Simulation summary

PBEsol predicts that the (1 1 0) surface of Zr4AuAg (space group P4/mmm) (9.2 Å film) has a work function of 3.8 eV.
PBEsol predicts that Zn substituting for Al (next to 11 Al, 2 Cu, 1 Ir and 1 Ru) in RuIrCu2Al8 (space group C222) (1 in 24) has a substitution energy of 0.6 eV.
AM05 gives CoPdZnO4 (space group Imma) a DOS within ~0.4 eV of EF of 0.428 states/eV per atom.
MACE-MPA-0 (machine-learned potential) predicts that Cu incorporated on the Ir sublattice (Cu_Ir) (site 1 of 3) in Ir3PtGe4 (space group Pm) (1 in 12) has a substitution energy of 0.6 eV.
r²SCAN+SOC gives the (100) surface of BaZn2Si2 (space group I4/mmm) (6.7 Å film) a work function of 3.5 eV.
r²SCAN+rVV10 gives a neutral V vacancy (next to 1 Cr, 4 Mn and 9 V) in V4CrMn (space group P4/mmm) (24-atom cell, from the pure elements) an E_f of 4.1 eV.
PBEsol gives Ca3Zn (space group Pnma) a volume of 33 Å³/atom.
r2SCAN predicts that the (11-20) surface of yttrium fluoroselenide (space group P6_3/mmc) (3.9 Å film) has a computed minimum vertical band gap of 1.931 eV.
HSE06 gives the (11-20) surface of In3AlO6 (space group P-6m2) (5.1 Å film) an electron affinity χ of 4.2 eV.
PBEsol predicts that NaLiO2 (space group Cmmm) has a computed band gap Eg of 2.4 eV.
PBEsol predicts that the (11-20) surface of HgAsP (space group R3m) (5.2 Å film) has an IP of 4.7 eV.
HSE06 gives the (100) surface of In2Ga2S5Se (space group C2) (18.6 Å film) (remark: doubtful: the cells may differ in a second way, such as a distortion that only some of them made, so their differences needn't come from the stated change) an IP of 6.8 eV.
PBEsol predicts that Al6PAs2Sb3 (space group Cm) has an E_form of -0.3 eV/atom.
PBEsol predicts that the (010) surface of Ta11Nb (space group Cmmm) (13.9 Å film) has a work function of 4.8 eV.
PBEsol gives the (0 1 0) surface of In2Ga2P3As (space group Cm) (10.1 Å film) an IP of 5.2 eV.
BLYP gives Ti2FeIr2PdGa2 (space group P-4m2) a DOS within ~0.4 eV of EF of 0.444 states/eV per atom.